{"compound": "SrMg2Au2Sn2", "space_group": "R-3m", "method": "rMS-RPBEl", "density of states within about 0.2 eV of the Fermi energy [states/eV per atom]": 0.237}
{"compound": "Li3Y3Pd2PtSi3", "space_group": "Cm", "system": "Cm configuration", "method": "DFT (LDA)", "remark": "doubtful: it includes the strain energy of another functional's geometry", "energy relative to the ordered Imm2 structure [meV atom⁻¹]": -0.071}